{"formula": "In5P2As3", "sg": "No. 8", "case": "at 3 GPa", "xc": "PET-OMAD-S (machine-learned potential)", "remark": "without LO-TO splitting", "highest phonon wavenumber at q = 0 (without LO–TO splitting) [1/cm]": 335}
{"formula": "wurtzite BeS", "xc": "DFT-PBEsol", "isotropic shear modulus μ (Hill approximation) [GPa]": 64.96, "VRH-averaged elastic modulus E [GPa]": 159.2, "elastic stiffness constant C11 [GPa]": 190.0, "elastic stiffness constant C12 [GPa]": 57.04, "elastic stiffness constant C13 [GPa]": 39.06, "elastic stiffness constant C33 [GPa]": 220.1}
{"formula": "Li2SnO3", "sg": "No. 65", "case": "+2.4% uniaxial strain along [100], other dimensions held", "xc": "DFT-r2SCAN", "remark": "without LO-TO splitting", "highest phonon wavenumber at q = 0 (without LO–TO splitting) [1/cm]": 625}
{"formula": "MoPtAl2", "sg": "No. 123", "xc": "DFT-HSE06", "DOS within ~0.2 eV of E_F [states/eV per atom]": 0.488, "avg. Fermi velocity v_F [10⁵ m/s]": 3.736}
{"formula": "HfCuSi2", "sg": "P4/nmm", "case": "-2.4% biaxial strain in the (001) plane", "xc": "DFT-PBEsol", "lowest optical phonon frequency at Γ (imaginary shown as negative) [1/cm]": 110.6}
{"formula": "Na2H2SSe", "sg": "No. 6", "xc": "DFT-r2SCAN", "static k value": 7.9}
{"formula": "Y4In3GaSe2", "sg": "Pm", "xc": "DFT-r2SCAN", "volume [Å³ per atom]": 25.1}
{"formula": "Al4Pb", "sg": "No. 87", "xc": "optB88-vdW", "lowest optical phonon frequency at Γ (imaginary shown as negative) [1/cm]": 64.67}
{"formula": "BaMgO2", "sg": "No. 129", "xc": "MACE-MPA-0+D3(BJ) (machine-learned potential)", "remark": "doubtful: the cell is unstable against strain in DFT", "elastic stiffness constant C11 [GPa]": 86.99, "elastic stiffness constant C12 [GPa]": 170.7, "elastic stiffness constant C13 [GPa]": 35.86, "elastic stiffness constant C33 [GPa]": 152.1, "elastic stiffness constant C44 [GPa]": 35.88}
{"formula": "AlSeF", "sg": "No. 12", "xc": "SevenNet-l3i5+D3(BJ) (machine-learned potential)", "lowest optical phonon frequency at Γ (imaginary shown as negative) [1/cm]": -171.8}
{"formula": "LuTlS2", "sg": "No. 166", "xc": "DFT-HSE06", "remark": "doubtful: it includes the strain energy of another functional's geometry", "E_f [eV atom⁻¹]": -1.60}
{"formula": "Hf3VC4", "sg": "Pm-3m", "xc": "PET-OMAD-S (machine-learned potential)", "v_L (polycrystal) [km/s]": 6.287, "polycrystalline transverse sound velocity [km/s]": 3.750, "θ_D from the mean sound velocity [K]": 548.6}